First-principles data

crystal, case, theory, remark, result
a-GaZnO (Ga:Zn = 2:1), "Ga atom (bonded to 4 O; 2.00 Å from the defect) at an O vacancy (charge +2; the missing O was bonded to 2 Ga and 1 Zn; nearest metals Ga at 2.0 Å, Ga at 2.3 Å, Zn at 2.5 Å, Ga at 3.1 Å and Ga at 3.4 Å)", HSE06 on r²SCAN geometries, such values missed their lab check; a learned potential made the glass; includes a lasting rearrangement of the glass, C_Q(⁷¹Ga) 22.0 MHz
a-InGaO (In:Ga = 1:5), "Ga atom (bonded to 5 O; 2.87 Å from the defect) at interstitial H (charge -1; as a hydroxyl; nearest metals Ga at 2.4 Å, In at 2.6 Å, Ga at 2.7 Å, Ga at 2.9 Å and Ga at 2.9 Å)", r2SCAN meta-GGA, "such values missed their lab check; a learned potential made the glass; metals trap two of the electrons, and in HSE06 such forms are almost never as stable as charge +1", C_Q(⁷¹Ga) 13.5 MHz; asymmetry ηQ of the quadrupole coupling tensor 0.34
a-GaZnO (Ga:Zn = 5:1), "Ga atom (neighbours O at 1.83, 1.88, 1.89 and 1.91 Å; nearest metal Ga at 3.00 Å; 2.52 Å from the defect) at an O vacancy (charge +2; the missing O was bonded to 3 Ga; nearest metals Ga at 2.2 Å, Ga at 2.5 Å, Ga at 2.6 Å, Ga at 3.1 Å and Zn at 3.1 Å)", HSE06 on r²SCAN geometries, such values missed their lab check; a learned potential made the glass, C_Q(⁷¹Ga) 60.7 MHz; asymmetry ηQ of the quadrupole coupling tensor 0.13